First-principles data

According to PBE, the (110) facet of indium monotelluride (#12) (12.4-Å-thick slab) has an electron affinity of 4.9 eV. At the PET-OMat-S (machine-learned potential) level, AuBiCuSn (#156) shows a V/N of 23 Å³/atom. According to MACE-MPA-0 (machine-learned potential), the (100) facet of LaMnSi (#129) (10.0-Å-thick slab) has a surface energy γ of 1.0 J m⁻². According to PBEsol, AlCo2Si2 (#164) has a density of states N(E) averaged over approximately EF ± 0.2 eV of 0.303 states/eV per atom. At the vdW-DF-cx level, AlBGa2P4 (#8) (remark: doubtful: it includes the strain energy of another functional's geometry) shows an enthalpy of formation of -0.3 eV atom⁻¹. At the PBE level, the (100) surface of Mg4ZnS5 (C2/m) (21.2 Å film) shows an ionisation energy of 5.0 eV. At the LDA level, the (110) surface of FeCu3 (P4/mmm) (5.4 Å film) shows a calculated band gap of 0.0 eV. At the PET-OMAD-S (machine-learned potential) level, Sn2GeSi7 (Cm) shows an enthalpy of formation of 0.1 eV atom⁻¹. At the PBE+D3(BJ) level, a nanosheet of Hf3Se8Ti (#12) (2 ML) shows an average nearest-neighbour interatomic distance of 2.623 angstrom, an out-of-plane distance between the outermost atoms of 9.299 angstrom and a mean interlayer distance of 6.055 angstrom. According to PBE, Mo2NiB2 (Immm) has a density of states N(E) averaged over approximately EF ± 0.2 eV of 0.365 states/eV per atom. According to PBEsol, the (010) surface of Ba2LaSbO6 (C2/m) (9.1 Å film) has a surface energy γ of 1.3 J m⁻². According to HSE03, a sheet of Tl2O (R-3m) (2 layers) has a calculated Eg^dir of 1.215 eV. At the optB88-vdW level, the (010) surface of HfTiO4 (Pc) (15.8 Å film) shows an ionisation energy of 8.2 eV. At the PBE+D3(BJ) level, GeHg2O4 (#70) shows a me* of 0.45 m₀. At the WC level, CdHgSr2 (#225) shows a density of states N(E) averaged over approximately EF ± 0.4 eV of 0.719 states/eV per atom. At the PBE+D3(BJ) level, a nanosheet of BrPZn2 (#160) (4 ML) (remark: doubtful) shows an electron work function of 4.1 eV.